formula, space group, case, theory, remark, result
Ir8Mn, I4/mmm, "iron dopant on an iridium site (next to 10 Ir and 2 Mn), 1 in 24", hybrid DFT (HSE06), doubtful, cell spin magnetic moment 7.039 Bohr magnetons
Ga8Te3Se5, Cm, "sheet, 2 layers", HISS, -, calculated min. direct gap 2.293 eV
ordered Sc0.2In0.8N, Cm, "tin dopant on an indium site (site 4 of 4), 1 in 12", SCAN+rVV10, doubtful: it includes the strain energy of another functional's geometry, substitutional energy 0.48 eV
(001) IrCa2Sr surface, Cmcm, 9.2 Å film, DFT-PBEsol, -, work function Φ 2.82 eV
(11-20) AuMgBa2 surface, R3m, 19.0 Å film, DFT (r2SCAN), -, work function Φ 2.65 eV
Ru6MgAs4, P-6m2, "neutral magnesium antisite on the ruthenium site (4-fold site), 33-atom cell", TM, -, "near-Fermi-level density of states (DOS, window half-width ≈ 0.4 eV) 0.587 states/eV per atom"
Sn2AuCo3, -, "(10-10)-oriented film, about 11 Å thick (on the ordered crystal's own axes)", DFT (r2SCAN), -, "near-Fermi-level density of states (DOS, window half-width ≈ 0.2 eV) 0.586 states/eV per atom; spin polarization ratio near the Fermi energy -29.99 %; maximum spin magnetic moment on a single atom 1.952 Bohr magnetons"
Au5Ga2Ge2, C2/m, "Cd substituting for Ga, 1 in 6", hybrid DFT (HSE06), -, substitutional energy -0.01 eV
TaW6, R-3, "(10-10) surface, 6.8 Å film", hybrid DFT (HSE06), -, work function Φ 4.63 eV
(100) Al5Ag4 surface, I4/mmm, 4.3 Å film, DFT-PBEsol, -, work function Φ 4.34 eV
BeBaPH, P3m1, -, hybrid DFT (HSE06), -, calculated min. direct gap 2.797 eV
Pb4Sr2TeSe5, C2/m, -, MACE-MPA-0 (machine-learned potential), -, formation energy -1.03 eV/atom
YSiTe3, -, "neutral silicon vacancy in a sheet, 40-atom cell", DFT-PBEsol, -, work function Φ 5.61 eV
AlAs (aluminium arsenide), P4_2/mnm, "antimony dopant on an arsenic site, 1 in 16", optB88-vdW, doubtful: it includes the strain energy of another functional's geometry, substitutional energy 0.87 eV
(110) SnCu2MgSe4 surface, Pmn2_1, 10.6 Å film, hybrid DFT (HSE06), -, EA 3.91 eV
Mg4Y5Zn, P4/mmm, "Ca substituting for Y (site 2 of 3), 5% Ca", DFT (r2SCAN), -, "near-Fermi-level density of states (DOS, window half-width ≈ 0.4 eV) 0.922 states/eV per atom"
Sc2Au4ZnGa, R-3m, "(11-20) surface, 4.6 Å film", DFT (r2SCAN), -, work function Φ 4.14 eV
B11 AuTi, -, "gallium dopant on a titanium site, 1 in 16", r2SCAN+SOC, -, substitutional energy 0.75 eV
Ga4BaO7, C2/c, "sulfur dopant on an oxygen site (site 3 of 4), 1 in 14", PBEsol+D3, doubtful: it includes the strain energy of another functional's geometry, substitutional energy 1.94 eV
GaInYLa, P4mm, -, DFT-PBEsol, -, K0 62 GPa
(110) Ni2PdSc3 surface, P4/mmm, 6.7 Å film, hybrid DFT (HSE06), -, calculated electronic band gap 0.00 eV
AgPdSr2, P2_1/m, -, PET-OMat-S (machine-learned potential), -, frequency of the lowest Γ-point optical mode (negative values denote imaginary frequencies) 50.09 1/cm
(110) GaZnPdRh surface, F-43m, 12.7 Å film, vdW-DF3-opt1, -, calculated electronic band gap 0.00 eV
Au5PdCa8, I-4, "neutral gold vacancy (site 1 of 2), 28-atom cell", vdW-DF-C09, -, "near-Fermi-level density of states (DOS, window half-width ≈ 0.4 eV) 0.544 states/eV per atom"
Y4SeS2, R-3m, "(10-11) surface, 6.6 Å film", DFT-PBEsol, -, work function Φ 3.54 eV
AgPtSr4, P4/mmm, "neutral platinum self-interstitial, 24-atom cell, from the pure elements", PET-OMAD-S (machine-learned potential), -, defect formation enthalpy ΔHf -1.78 eV
ULi4O5, I4/m, "hydrogen dopant on an oxygen site (next to 5 Li and 1 U), 1 in 20", r2SCANh, -, calculated widest gap in the density of states around EF 1.862 eV; calculated HOMO-LUMO gap 0.819 eV; cell spin magnetic moment 1 Bohr magnetons; maximum spin magnetic moment on a single atom 1.097 Bohr magnetons
Al7GaN7As, Pm, "indium dopant on an aluminum site (site 1 of 7), 1 in 14", hybrid DFT (HSE06), -, calculated widest gap in the density of states around EF 0.434 eV; calculated HOMO-LUMO gap 0.434 eV
YSb4Te7, P-3m1, "tin dopant on an antimony site (3-fold site), 1 in 12", r2SCAN+rVV10, -, "near-Fermi-level density of states (DOS, window half-width ≈ 0.4 eV) 0.345 states/eV per atom"
ilmenite-type nickel titanium oxide, -, "lanthanum dopant on a titanium site, 1 in 8", PBEsol+U, not the ground state, cell spin magnetic moment 15 Bohr magnetons; maximum spin magnetic moment on a single atom 1.788 Bohr magnetons
LaScNi2Ga2, P-3m1, -, hybrid DFT (HSE06), doubtful: it includes the strain energy of another functional's geometry, formation energy -0.64 eV/atom
Y5SiSe5, P-1, "neutral yttrium vacancy (site 3 of 3), 33-atom cell, from the pure elements", r2SCAN+rVV10, doubtful: it includes the strain energy of another functional's geometry, defect formation enthalpy ΔHf 4.30 eV